formula; symmetry; case; theory; remark; E_f [eV]
Ag2CdGeTe4; I-4; neutral germanium antisite on the cadmium site, 32-atom cell, μ_i = μ_i(pure element); HSE; doubtful: it includes the strain energy of another functional's geometry; 1.87